Relaxed structures from a DFT study of an O vacancy near the interface of monoclinic ZrO2(001) on amorphous SiO2

They can include metastable forms and reference structures, such as a clean host or a free molecule. Learned potentials proposed many of the starting structures, and made any amorphous part.

A periodic cell (O355Si78Zr100, charge -1, net moment 1 μB), relaxed in HSE06:
533
Lattice="11.6852 11.6515 0 -11.4247 11.6515 0 0 0 26.6745" pbc="T T T"
O 0.557 4.126 0.103
O 2.897 8.706 0.122
O -3.52 8.916 0.137
O 8.024 8.903 0.133
O -8.053 11.424 0.11
O 3.499 11.433 0.087
O -0.812 13.507 0.149
O 0.686 15.782 0.095
O 3.029 20.368 0.129
O -0.934 1.844 0.153
O 1.174 6.815 0.217
O 1.32 18.466 0.237
O -5.163 15.838 0.357
O 6.377 15.852 0.36
O 0.6 9.396 0.495
O -8.617 13.954 0.538
O 2.947 13.967 0.543
O 0.733 21.042 0.539
O -1.813 5.358 0.575
O -1.681 17.012 0.557
Zr -5.782 11.499 0.694
Zr 5.758 11.496 0.702
O -3.899 11.94 0.651
O 7.65 11.936 0.658
O -6.07 7.102 0.825
O 5.451 7.098 0.851
Zr -1.446 9.09 1.01
Zr 3.695 18.493 1.022
Zr -1.337 20.735 1.016
Zr 3.526 6.83 1.055
Zr 0.818 2.259 1.282
Zr -3.708 4.529 1.294
Zr 0.946 13.908 1.28
Zr -3.571 16.174 1.298
Zr -2.216 12.452 1.446
Zr 9.331 12.451 1.442
Zr -6.618 14.873 1.435
Zr 4.926 14.882 1.432
Zr 0.168 5.657 1.636
Zr -9.111 10.192 1.588
Zr 2.442 10.195 1.568
Zr 0.28 17.294 1.626
Zr -4.664 8.058 1.71
Zr 6.86 8.058 1.715
O 3.708 4.916 1.809
O -10.2 11.979 1.824
O 1.353 11.988 1.801
O 3.817 16.593 1.804
O -5.616 9.823 1.923
O 5.932 9.833 1.926
O -3.019 14.365 1.865
O 8.533 14.371 1.853
O -0.797 7.435 2.063
O -0.681 19.074 2.052
O -1.357 10.795 2.432
O 10.204 10.794 2.435
O -5.905 13.119 2.394
O 5.655 13.137 2.393
O -3.733 6.229 2.509
O -3.617 17.877 2.497
O 0.918 3.82 2.591
O -8.232 8.454 2.611
O 3.342 8.488 2.602
O 1.059 15.476 2.588
O -0.624 1.759 2.789
O 1.797 6.324 2.788
O -2.838 8.736 2.765
O 8.707 8.735 2.754
O -7.645 11.051 2.821
O 3.901 11.084 2.791
O -0.49 13.41 2.789
O 1.879 17.981 2.838
O -5.047 15.691 2.878
O 6.51 15.706 2.877
O 1.226 9.834 3.234
O -1.094 5.202 3.302
O -3.225 12.218 3.319
O 8.336 12.226 3.321
O -7.861 14.514 3.264
O 3.72 14.545 3.274
O -1.004 16.818 3.261
O 1.395 21.475 3.3
O -5.609 7.656 3.531
O 5.948 7.657 3.544
Zr 2.666 4.661 3.742
Zr 0.384 11.646 3.703
Zr -11.201 11.657 3.704
Zr -4.206 13.97 3.749
Zr 7.348 13.975 3.741
Zr 2.8 16.314 3.747
Zr -1.934 7.065 3.78
Zr -6.657 9.438 3.79
Zr 4.858 9.448 3.795
Zr -1.844 18.687 3.755
Zr -2.796 10.404 4.131
Zr 8.735 10.397 4.132
Zr -7.416 12.721 4.058
Zr 4.147 12.721 4.055
Zr -0.596 3.391 4.198
Zr -5.159 5.756 4.214
Zr 1.831 8.075 4.194
Zr -0.464 15.04 4.197
Zr -5.059 17.409 4.217
Zr 1.928 19.664 4.166
O 2.097 12.488 4.427
O 4.382 5.405 4.525
O -4.819 10.104 4.512
O 6.732 10.109 4.51
O -9.463 12.426 4.46
O 4.517 17.09 4.522
O -2.611 3.07 4.551
O -0.167 7.712 4.622
O -2.475 14.706 4.56
O -0.087 19.257 4.612
O 1.307 3.641 5.146
O 10.625 10.648 5.079
O -0.925 10.673 5.077
O -5.528 12.988 5.068
O 6.038 13.007 5.068
O 1.449 15.335 5.145
O -3.259 6.001 5.162
O 3.743 8.239 5.209
O -7.882 8.331 5.197
O -3.142 17.635 5.156
O -0.298 1.469 5.386
O 2.096 6.06 5.418
O -2.465 8.448 5.435
O -7.109 10.803 5.394
O 4.457 10.825 5.377
O -0.159 13.146 5.394
O -4.737 15.445 5.44
O 6.817 15.47 5.438
O -2.368 20.093 5.419
O 2.246 17.776 5.453
O -7.803 13.718 5.944
O -0.97 4.425 6.001
O -3.203 11.428 5.953
O 8.355 11.412 5.962
O 3.757 13.715 5.951
O -0.837 16.087 5.996
O 1.511 20.707 5.952
O 6.012 6.637 6.107
O -5.532 6.668 6.095
Zr 1.611 1.742 6.334
Zr 6.336 11.039 6.344
Zr -5.204 11.053 6.342
Zr 1.746 13.399 6.33
Zr -2.994 4.091 6.399
Zr 3.931 6.436 6.423
Zr -0.54 8.685 6.412
Zr -2.868 15.742 6.397
Zr 4.112 18.061 6.422
Zr -0.474 20.332 6.393
Zr 3.05 9.689 6.681
Zr -1.44 12.086 6.736
Zr 10.111 12.068 6.743
Zr 5.495 14.427 6.746
Zr 0.792 5.091 6.816
Zr -3.764 7.417 6.833
Zr -8.415 9.734 6.782
Zr -6.073 14.436 6.751
Zr 0.917 16.757 6.821
Zr -3.666 19.051 6.826
O 2.098 11.504 7.028
O -9.38 11.534 7.093
O 4.405 4.57 7.194
O -4.746 9.208 7.16
O 6.806 9.193 7.151
O -2.358 13.923 7.197
O 9.194 13.913 7.188
O 4.55 16.229 7.188
O -0.139 6.898 7.272
O 0.004 18.562 7.287
O -0.612 10.39 7.663
O -5.181 12.724 7.696
O 6.388 12.734 7.69
O -0.465 22.02 7.678
O 1.655 3.382 7.759
O -2.92 5.712 7.816
O -7.522 8.034 7.806
O 4.024 8.033 7.84
O 1.788 15.044 7.754
O -2.786 17.361 7.816
O 0.12 1.286 8.004
O -6.708 10.597 7.98
O 4.881 10.613 7.973
O 0.249 12.944 8.008
O -4.332 15.305 8.044
O 7.229 15.306 8.041
O 2.458 5.949 8.07
O -2.106 8.245 8.12
O 2.619 17.611 8.083
O -1.969 19.9 8.091
O 1.874 9.308 8.414
O 2.15 21.024 8.544
O -2.554 11.739 8.551
O 9.015 11.735 8.559
O -7.121 14.102 8.586
O 4.439 14.106 8.576
O -0.325 4.734 8.666
O -4.838 7.093 8.732
O 6.72 7.093 8.734
O -0.188 16.394 8.665
Zr -10.451 11.202 8.929
Zr 1.099 11.185 8.899
Zr 8.111 13.544 8.947
Zr 3.352 4.245 9.011
Zr -5.831 8.88 8.991
Zr 5.71 8.888 8.97
Zr -3.447 13.547 8.951
Zr 3.482 15.892 9.017
Zr -1.236 6.561 9.129
Zr -1.105 18.216 9.124
Zr 4.876 12.249 9.3
Zr -6.687 12.259 9.321
Zr 0.157 2.921 9.417
Zr 2.501 7.63 9.449
Zr -2.115 9.932 9.381
Zr 9.446 9.922 9.388
Zr 0.287 14.57 9.414
Zr -4.397 5.255 9.471
Zr -4.267 16.91 9.472
Zr 2.641 19.271 9.486
O -8.694 11.895 9.717
O 2.861 11.876 9.678
O -4.098 9.6 9.793
O 7.463 9.597 9.787
O -1.837 2.439 9.941
O -1.708 14.088 9.944
O -6.279 16.583 9.916
O 5.276 16.584 9.913
O 0.53 7.153 9.964
O 0.669 18.812 9.969
O -0.24 10.223 10.224
O -0.098 21.87 10.238
O -4.8 12.508 10.296
O 6.761 12.503 10.289
O 2.152 14.854 10.346
O 2.022 3.204 10.354
O -7.117 7.803 10.431
O 4.434 7.806 10.433
O -2.544 5.417 10.45
O -2.411 17.069 10.45
O 0.478 0.984 10.611
O -6.361 10.3 10.568
O 5.197 10.302 10.557
O 0.612 12.636 10.6
O -4.022 14.965 10.58
O 7.531 14.964 10.575
O 2.857 5.637 10.661
O 2.993 17.279 10.677
O -1.776 7.952 10.813
O -1.642 19.604 10.803
O 2.118 8.948 11.075
O -7.076 13.279 11.115
O 4.478 13.274 11.1
O 2.249 20.57 11.146
O -2.524 11.047 11.186
O 9.035 11.04 11.188
O -0.222 3.908 11.303
O -0.091 15.558 11.301
Zr -2.272 3.656 11.64
O -4.806 6.188 11.589
Zr -9.087 12.862 11.582
Zr 2.471 12.858 11.559
Zr -2.142 15.308 11.641
O -4.677 17.842 11.59
Zr 4.742 5.985 11.658
Zr 0.106 8.327 11.744
Zr -4.434 10.538 11.665
Zr 7.121 10.532 11.656
Zr 4.879 17.62 11.672
Zr -5.254 13.876 11.828
Zr 6.299 13.866 11.82
Zr 0.241 19.967 11.762
Zr -7.689 9.543 11.933
Zr 3.862 9.543 11.911
Zr -0.725 11.636 11.873
Zr 10.829 11.625 11.884
Zr 1.57 4.631 12.058
Zr 1.695 16.274 12.069
O -3.955 8.837 12.445
O 7.603 8.835 12.445
O -8.512 11.23 12.388
O 3.032 11.226 12.368
Zr -3.077 7.1 12.458
O -6.394 15.522 12.543
O 5.162 15.521 12.535
Zr -2.951 18.748 12.46
O 1.474 6.97 12.593
O 1.601 18.583 12.607
O -0.465 9.924 12.728
O -0.341 21.564 12.742
O 2.563 2.916 12.905
O -4.187 12.343 12.933
O 7.369 12.338 12.927
O -1.739 13.298 12.885
O 9.818 13.293 12.887
O 2.695 14.557 12.896
O -7.547 7.786 13.049
O 4.001 7.811 13.05
O -2.116 4.974 13.148
O -6.063 10.607 13.138
O 5.487 10.61 13.126
O -3.757 14.744 13.09
O 7.799 14.741 13.083
O -10.748 12.269 13.227
O 0.804 12.276 13.219
O -1.992 16.623 13.152
O 3.303 5.472 13.294
O -0.989 7.124 13.255
O 3.438 17.102 13.312
O -0.857 18.764 13.255
Si 2.722 6.958 13.614
O 4.922 13.256 13.645
Si -7.399 14.765 13.587
Si 4.155 14.763 13.581
Si 2.857 18.59 13.62
O 0.49 4.854 13.675
O -6.643 13.253 13.662
Si -3.142 13.371 13.699
Si 8.412 13.367 13.695
O 0.608 16.479 13.684
Si -0.876 5.628 13.983
Si -0.75 17.27 13.987
O 1.58 9.878 14.309
Si -6.382 11.706 14.28
Si 5.172 11.709 14.268
O 1.716 21.524 14.315
O -3.401 6.998 14.45
Si -10.741 11.333 14.53
Si 0.805 11.338 14.52
O -3.267 18.652 14.453
O 2.29 7.458 15.098
O -7.626 11.146 15.106
O -0.697 11.063 15.115
O 10.868 11.06 15.13
O 3.915 11.172 15.087
O -7.478 15.236 15.087
O 4.076 15.216 15.086
O 2.428 19.103 15.101
O -3.232 13.347 15.326
O 8.318 13.345 15.321
O -5.291 11.901 15.443
O 6.258 11.9 15.438
O -1.041 5.398 15.584
Si 1.627 8.858 15.581
O -0.911 17.049 15.59
Si 1.758 20.499 15.584
O -2.483 9.145 15.678
O 9.07 9.149 15.685
O -9.928 11.995 15.787
O 1.612 11.998 15.784
Si -3.226 7.702 15.873
Si -3.094 19.355 15.878
O 0.097 8.73 16.071
Si -1.101 9.838 16.104
O 0.225 20.365 16.061
Si -0.965 21.48 16.11
Si -8.639 11.176 16.343
Si 2.911 11.19 16.331
Si -4.536 13.038 16.287
Si 7.015 13.035 16.284
O -4.674 7.905 16.542
O 6.884 7.899 16.55
O -5.437 14.383 16.518
O 6.116 14.381 16.522
Si -6.828 15.236 16.55
Si 4.726 15.236 16.548
O -9.048 9.637 16.705
O 2.516 9.647 16.694
O 4.756 5.145 16.917
O 4.879 16.801 16.901
Si -1.186 5.855 17.124
O -2.414 6.897 17.05
Si -1.051 17.509 17.129
O -2.277 18.554 17.056
O -7.94 14.575 17.507
O 3.614 14.588 17.515
O 0.184 6.566 17.61
O -1.224 10.427 17.587
O 10.35 10.403 17.6
O -8.018 11.927 17.617
O 3.536 11.94 17.604
O 0.322 18.215 17.615
O -6.907 7.729 17.721
O 4.645 7.728 17.721
O -4.209 12.407 17.739
O 7.348 12.401 17.733
Si -5.409 8.361 17.886
Si 6.144 8.358 17.89
Si 4.224 6.188 18.04
O 6.36 9.95 17.987
O -5.195 9.953 17.985
Si 4.359 17.838 18.036
O -1.423 4.692 18.271
O 2.643 6.083 18.267
O -1.291 16.346 18.275
O 2.78 17.734 18.28
Si -8.358 13.307 18.398
Si 3.197 13.314 18.396
O 1.498 1.665 18.747
O 1.628 13.321 18.746
Si -4.482 11.172 18.779
Si 7.077 11.169 18.776
Si 1.19 6.434 18.858
Si 1.325 18.085 18.866
Si -1.426 10.714 19.148
Si 10.135 10.706 19.156
O -4.862 7.749 19.297
O 6.684 7.748 19.305
O 4.995 5.724 19.378
O -3.029 10.808 19.423
O 8.53 10.803 19.419
O 5.146 17.367 19.362
O -0.641 12.073 19.519
O 10.915 12.069 19.52
O 1.255 7.809 19.684
O -7.433 13.378 19.703
O 4.124 13.376 19.7
O 1.386 19.461 19.69
Si -0.753 4.409 19.753
O 0.624 5.263 19.819
Si -0.624 16.062 19.757
O 0.753 16.917 19.827
Si 0.383 1.473 19.909
O -5.55 11.514 19.941
O 6.011 11.517 19.939
Si 0.513 13.127 19.909
O -0.74 9.529 20.019
O -0.609 21.179 20.041
O -0.39 2.873 20.052
O -0.259 14.527 20.057
Si -5.373 6.483 20.16
Si 6.171 6.483 20.168
O -4.133 5.498 20.403
O -4.015 17.143 20.4
O -9.732 10.206 20.517
O 1.821 10.208 20.507
Si 0.703 9.023 20.567
Si 0.837 20.671 20.58
Si -6.592 12.463 20.724
Si 4.965 12.462 20.722
O -1.724 4.846 20.975
O -1.601 16.498 20.974
O -10.244 12.639 21.256
O 1.313 12.639 21.253
Si -3.182 5.024 21.618
O -6.04 6.881 21.59
O 5.513 6.878 21.604
Si -9.34 11.327 21.636
Si 2.216 11.325 21.628
O -7.738 11.655 21.579
O 3.818 11.65 21.572
O -5.618 13.434 21.556
O 5.935 13.432 21.56
Si -3.06 16.677 21.615
O 0.546 8.587 22.122
O -6.167 15.917 22.106
O 5.399 15.92 22.099
O 0.69 20.231 22.135
O -3.659 15.263 22.203
O 7.903 15.258 22.197
Si -5.168 14.69 22.444
Si 6.393 14.689 22.441
Si 5.089 5.765 22.703
Si 5.224 17.421 22.69
O -3.067 17.859 22.748
O -3.19 6.196 22.76
O -9.799 10.695 23.079
O 1.76 10.692 23.07
O 3.733 17.544 23.238
O 3.603 5.896 23.259
Si 0.781 9.43 23.484
Si 0.909 21.084 23.494
O -5.474 5.921 23.96
O -0.636 9.934 24.049
O -5.35 14.137 23.961
O 6.212 14.146 23.962
O -5.339 17.56 23.966
O -0.517 21.585 24.039
Si -4.058 6.656 24.071
Si -3.931 18.314 24.063
O -4.299 8.229 24.328
O 7.237 8.233 24.322
O -1.185 12.369 24.44
O 10.361 12.364 24.445
O -0.192 3.001 24.529
O 1.741 4.704 24.464
O -0.077 14.668 24.52
O 1.879 16.353 24.462
O -3.145 10.483 24.57
O 8.4 10.48 24.574
Si 3.25 5.202 24.691
O 1.374 8.49 24.656
O -7.864 13.106 24.68
O 3.691 13.13 24.674
Si 3.385 16.861 24.674
O 1.493 20.157 24.681
O -0.732 5.524 24.861
Si -1.626 10.87 24.895
Si 9.92 10.864 24.896
O -0.587 17.196 24.852
Si -6.587 14.101 24.985
Si 4.975 14.114 24.985
O -7.235 15.569 25.026
O 4.332 15.586 25.023
Si 0.36 4.384 25.171
Si 0.491 16.044 25.163
Si -0.341 1.62 25.31
Si -0.215 13.288 25.306
O -3.296 6.067 25.376
Si -4.154 9.483 25.368
Si 7.389 9.48 25.37
O -3.156 17.734 25.361
O -10.267 12.712 25.743
O 1.289 12.747 25.746
O -5.487 10.278 25.784
O 6.06 10.279 25.79
O 3.604 17.893 25.841
O 3.464 6.216 25.871
Si -1.76 6.251 25.872
Si -1.624 17.915 25.86
O -1.328 7.767 26.102
Si -8.635 12.752 26.067
Si 2.923 12.771 26.063
O -1.184 19.428 26.097
Si 1.404 8.294 26.26
Si 1.529 19.95 26.284
O -6.151 13.509 26.444
O 5.404 13.52 26.445
O 10.061 10.845 26.512
O -1.491 10.856 26.512
